First-principles data

Crystal  Symmetry  Functional  Result
MgSc<sub>3</sub>  P6<sub>3</sub>/mmc, #194  r2SCAN meta-GGA  Bader volume averaged over Sc sites 21.5 Å3; Bader volume averaged over Mg sites 16.7 Å3
BaCsPaS<sub>4</sub>  I4mm, #107  r²SCAN+rVV10  Bader volume averaged over Cs sites 36.6 Å3; Bader volume averaged over Ba sites 30.9 Å3; Bader volume averaged over Pa sites 18.2 Å3; Bader volume averaged over S sites 34.2 Å3
C<sub>15</sub>H<sub>13</sub>CdN<sub>3</sub>O<sub>5</sub>S  P-1, #2  r²SCAN+rVV10  Bader volume averaged over N sites 13.3 Å3; Bader volume averaged over H sites 5.3 Å3; Bader volume averaged over Cd sites 15.1 Å3; Bader volume averaged over C sites 10.2 Å3; Bader volume averaged over O sites 17.1 Å3; Bader volume averaged over S sites 3.7 Å3
NiPt<sub>2</sub>Sn<sub>8</sub>  P-1, #2  r2SCAN meta-GGA  Bader volume averaged over Ni sites 15.5 Å3; Bader volume averaged over Pt sites 23.6 Å3; Bader volume averaged over Sn sites 24.0 Å3
CaNb<sub>6</sub>Sn<sub>6</sub>  P6/mmm, #191  r2SCAN meta-GGA  Bader volume averaged over Ca sites 13.7 Å3; Bader volume averaged over Nb sites 17.7 Å3; Bader volume averaged over Sn sites 27.0 Å3
Sr4CaMg  P4/mmm  r2SCAN meta-GGA  Bader volume averaged over Sr sites 38.7 Å3; Bader volume averaged over Ca sites 70.5 Å3; Bader volume averaged over Mg sites 61.9 Å3
Ca<sub>5</sub>FSi<sub>3</sub>  I4/mcm, #140  r2SCAN meta-GGA  Bader volume averaged over Ca sites 15.0 Å3; Bader volume averaged over Si sites 41.2 Å3; Bader volume averaged over F sites 14.5 Å3
Ba2Zn2Bi3  Cmcm  r²SCAN+rVV10  Bader volume averaged over Ba sites 29.0 Å3; Bader volume averaged over Zn sites 19.2 Å3; Bader volume averaged over Bi sites 40.8 Å3
C<sub>2</sub>CoMnSc  I-4m2, #119  r2SCAN meta-GGA  Bader volume averaged over Sc sites 10.4 Å3; Bader volume averaged over Mn sites 9.1 Å3; Bader volume averaged over Co sites 9.6 Å3; Bader volume averaged over C sites 11.2 Å3
Mg3Pd4Ag  R-3m  r2SCAN meta-GGA  Bader volume averaged over Mg sites 5.5 Å3; Bader volume averaged over Pd sites 23.0 Å3; Bader volume averaged over Ag sites 17.2 Å3
herderite (BeCaFO<sub>4</sub>P)  -  r2SCAN meta-GGA  Bader volume averaged over Ca sites 11.8 Å3; Bader volume averaged over Be sites 1.3 Å3; Bader volume averaged over P sites 2.6 Å3; Bader volume averaged over O sites 14.6 Å3; Bader volume averaged over F sites 14.0 Å3
LaMg2PtSn  I4mm  r2SCAN meta-GGA  Bader volume averaged over La sites 24.2 Å3; Bader volume averaged over Mg sites 7.2 Å3; Bader volume averaged over Pt sites 40.5 Å3; Bader volume averaged over Sn sites 40.5 Å3
BBiF<sub>10</sub>Sr  P2<sub>1</sub>/c, #14  r2SCAN meta-GGA  Bader volume averaged over Sr sites 16.1 Å3; Bader volume averaged over Bi sites 11.6 Å3; Bader volume averaged over B sites 1.0 Å3; Bader volume averaged over F sites 15.6 Å3
BiNb<sub>6</sub>Sn  Pm-3, #200  r2SCAN meta-GGA  Bader volume averaged over Nb sites 17.5 Å3; Bader volume averaged over Sn sites 22.1 Å3; Bader volume averaged over Bi sites 24.2 Å3
CoLa<sub>2</sub>P  Amm2, #38  r2SCAN meta-GGA  Bader volume averaged over La sites 24.8 Å3; Bader volume averaged over Co sites 21.7 Å3; Bader volume averaged over P sites 25.6 Å3
In<sub>4</sub>PdPt<sub>3</sub>Sr<sub>2</sub>  P-4m2, #115  r2SCAN meta-GGA  Bader volume averaged over Sr sites 19.7 Å3; Bader volume averaged over Pd sites 23.4 Å3; Bader volume averaged over Pt sites 29.5 Å3; Bader volume averaged over In sites 20.7 Å3
C<sub>6</sub>H<sub>8</sub>Cl<sub>2</sub>CuN<sub>2</sub>  C2/m, #12  r²SCAN+rVV10  Bader volume averaged over N sites 12.0 Å3; Bader volume averaged over H sites 5.6 Å3; Bader volume averaged over Cu sites 10.8 Å3; Bader volume averaged over C sites 9.0 Å3; Bader volume averaged over Cl sites 29.8 Å3
HgSe<sub>8</sub>Sn<sub>4</sub>  R-3m, #166  r²SCAN+rVV10  Bader volume averaged over Hg sites 22.2 Å3; Bader volume averaged over Sn sites 17.8 Å3; Bader volume averaged over Se sites 31.7 Å3
Cu<sub>14</sub>GaIn  P4/mmm, #123  r2SCAN meta-GGA  Bader volume averaged over Cu sites 11.9 Å3; Bader volume averaged over In sites 15.2 Å3; Bader volume averaged over Ga sites 13.2 Å3
Zn<sub>3</sub>(HPO<sub>4</sub>)(SeO<sub>3</sub>)<sub>2</sub>·H<sub>2</sub>O  P-1, #2  r2SCAN meta-GGA  Bader volume averaged over Zn sites 9.2 Å3; Bader volume averaged over H sites 1.7 Å3; Bader volume averaged over P sites 2.8 Å3; Bader volume averaged over Se sites 16.7 Å3; Bader volume averaged over O sites 14.7 Å3
RbHoO2  R-3m  r2SCAN meta-GGA  Bader volume averaged over Rb sites 22.6 Å3; Bader volume averaged over Ho sites 13.5 Å3; Bader volume averaged over O sites 15.6 Å3
Ge<sub>3</sub>Se<sub>7</sub>Y<sub>10</sub>  C2/m, #12  r2SCAN meta-GGA  Bader volume averaged over Y sites 16.1 Å3; Bader volume averaged over Ge sites 34.8 Å3; Bader volume averaged over Se sites 32.1 Å3
La<sub>6</sub>RuZn<sub>5</sub>  Immm, #71  r2SCAN meta-GGA  Bader volume averaged over La sites 24.6 Å3; Bader volume averaged over Ru sites 29.6 Å3; Bader volume averaged over Zn sites 26.2 Å3
Mo<sub>6</sub>NbV<sub>3</sub>  P-1, #2  r2SCAN meta-GGA  Bader volume averaged over Nb sites 15.4 Å3; Bader volume averaged over V sites 11.5 Å3; Bader volume averaged over Mo sites 16.8 Å3
BaFe<sub>4</sub>O<sub>7</sub>Tm  P2<sub>1</sub>, #4  r²SCAN+U  Bader volume averaged over Ba sites 24.0 Å3; Bader volume averaged over Tm sites 12.3 Å3; Bader volume averaged over Fe sites 10.8 Å3; Bader volume averaged over O sites 14.1 Å3
CeNiZn<sub>2</sub>  Cmcm, #63  r2SCAN meta-GGA  Bader volume averaged over Ce sites 20.5 Å3; Bader volume averaged over Ni sites 15.6 Å3; Bader volume averaged over Zn sites 16.7 Å3
KAuThSe3  Cmcm  r²SCAN+rVV10  Bader volume averaged over K sites 21.1 Å3; Bader volume averaged over Au sites 24.3 Å3; Bader volume averaged over Th sites 21.3 Å3; Bader volume averaged over Se sites 33.2 Å3
LaPt2InSi  P4/nmm  r2SCAN meta-GGA  Bader volume averaged over La sites 20.8 Å3; Bader volume averaged over Pt sites 24.5 Å3; Bader volume averaged over In sites 19.8 Å3; Bader volume averaged over Si sites 11.8 Å3
CaIr<sub>4</sub>Si<sub>3</sub>  P4/mmm, #123  r2SCAN meta-GGA  Bader volume averaged over Ca sites 12.2 Å3; Bader volume averaged over Ir sites 21.1 Å3; Bader volume averaged over Si sites 10.2 Å3
BiK<sub>3</sub>O<sub>3</sub>  I-43m, #217  r2SCAN meta-GGA  Bader volume averaged over K sites 20.4 Å3; Bader volume averaged over Bi sites 32.6 Å3; Bader volume averaged over O sites 18.9 Å3
OPt<sub>2</sub>Y<sub>4</sub>  P2<sub>1</sub>/m, #11  r2SCAN meta-GGA  Bader volume averaged over Y sites 17.8 Å3; Bader volume averaged over Pt sites 39.5 Å3; Bader volume averaged over O sites 13.5 Å3
Sc4BSeS2  I-4m2  r2SCAN meta-GGA  Bader volume averaged over Sc sites 10.8 Å3; Bader volume averaged over B sites 23.1 Å3; Bader volume averaged over Se sites 26.5 Å3; Bader volume averaged over S sites 25.0 Å3